Simulation summary

Y:HfO2 in the non-polar Pbcn phase, with Y on 6.25% of cation sites and compensating V_O on 1.56% of O sites, σ = 0, single SQS configuration, Hf30Y2O63 / HSE06 on r²SCAN+rVV10 geometries (remark: not checked against measurements) / calculated bandgap energy (counting any defect levels): 5.01 eV
reaction Si(CH3)(OC(CH3)(CHC(CH3)(O)))* → acac* + SiCH3* on Mo(110), acac: acetylacetonate / optB88-vdW//rev-vdW-DF2 (remark: not checked against measurements) / energy change of the surface reaction, each species adsorbed on its own: -0.76 eV
Ti at the hcp Ru Σ7 (21-30)[0001] symmetric tilt GB, on a Ru site at a distance of 0.8 Å from the grain boundary plane, 1 solute atom per 0.61 nm² of boundary / DFT (r2SCAN) (remark: this method missed its lab check) / energy of the segregated solute minus that of the solute on a substitutional site in bulk Ru: -0.42 eV
rhombohedral yttrium oxyfluoride, Si(O) defect / hybrid DFT (HSE06) (remark: this charge state isn't settled) / minimum Si–Y interatomic distance in charge state -2: 2.53 angstrom / silicon displacement from the lattice site in the -2 charge state: 0.65 angstrom / minimum Si–Y interatomic distance in charge state -3: 2.54 angstrom / silicon displacement from the lattice site in the -3 charge state: 0.67 angstrom